First-principles data

rutile SnO2, Al-for-Sn substitution paired with an In-for-Sn substitution, charge -1, spin 1/2, about Cs symmetry, nucleus: Sn with 6 O at 2.01 to 2.18 Å, 2.18 Å from the atom with the most spin by r²SCAN on HSE06 geometries (remark: the isotropic part lacks core polarization) → Fermi contact term of the ¹¹⁹Sn hyperfine interaction 138 MHz, ¹¹⁹Sn dipolar hyperfine coupling T (A∥ = a_iso + 2T) 6.69 MHz